DFT results

With r²SCAN, we obtain for the tantalum oxide Ta6O (space group C2/m, #12) ((001)-plane biaxial strain: +2.4%) a density of states within about 0.2 eV of the Fermi level of 0.481 states/eV per atom, an energy relative to the unstrained cell of 18.18 meV/atom and a mean in-plane stress, positive in tension of 7.319 GPa.
Calculations on the yttrium scandium silicide YScSi (space group P4/nmm, #129) with GGA-PBEsol yield an elastic constant C33 of 184.6 GPa, an elastic constant C44 of 50.18 GPa, a Drude plasma energy (mean over directions) of 2.384 eV, a Drude plasma energy (in the basal plane) of 2.312 eV, a Drude plasma energy (along c) of 2.521 eV and a resistivity times mean free path, ρλ (mean over directions) of 20.20 10⁻¹⁶ Ω m².
Calculations on TaSi7C2Ge6 (space group Imm2, #44) with r²SCAN yield a volume of 19 Å³ per atom.
Calculations on half-Heusler TiPtGe (under uniaxial strain of -1% in the [001] direction) with DFT-LDA yield a volume of 17 Å³ per atom.